{"compound": "InAlO3", "space_group": "R32", "method": "PBE0", "theoretical direct band gap [eV]": 4.967}